Calculated properties

We ran G0W0 with the Bethe-Salpeter equation (from r²SCAN) on BiIn(BO3)2 (space group C2) and found that its energy of the lowest direct exciton by G0W0 and the Bethe-Salpeter equation is 5.43 eV and its calculated binding energy of the exciton that the optical gap counts is 0.89 eV.
We ran G0W0 with the Bethe-Salpeter equation (from r²SCAN) on NaInSi2O6 (space group C2/c, monoclinic) and found that its energy of the lowest direct exciton by G0W0 and the Bethe-Salpeter equation is 6.46 eV and its calculated binding energy of the exciton that the optical gap counts is 0.64 eV.
When Mg3TeO6 (magnesium orthotellurate) (space group R-3, rhombohedral) is calculated with G0W0 with the Bethe-Salpeter equation (from r²SCAN), the energy of the lowest direct exciton by G0W0 and the Bethe-Salpeter equation is 5.75 eV and the calculated binding energy of the exciton that the optical gap counts is 0.93 eV.
We ran G0W0 with the Bethe-Salpeter equation (from r²SCAN) on LuTaO4 (space group P2/c) and found that its energy of the lowest direct exciton by G0W0 and the Bethe-Salpeter equation is 5.65 eV and its calculated binding energy of the exciton that the optical gap counts is 1.11 eV.